Calculated properties

compound, symmetry, system, theory, remark, result
ScNbPd6 intermetallic, No. 123, "Pt_Pd center (next to 4 Nb and 8 Pd), substitution level 1/24", DFT-HSE06, -, substitution energy -0.5 eV
Pb2SnS2Te, No. 164, "neutral Te_S center, 24-atom supercell", DFT-HSE06, -, calculated widest gap near the Fermi level 0.566 eV; calculated gap between filled and empty levels 0.566 eV
RbMoPO5Cl(100) surface, No. 129, 6.5 Å thick film, PBEsol+SOC, doubtful: it includes the strain energy of another functional's geometry, surface energy 0.2 J/m2
BaPt2Ga2 intermetallic, No. 129, "(100) face, 8.9 Å thick film", DFT-HSE06, -, work function 3.3 eV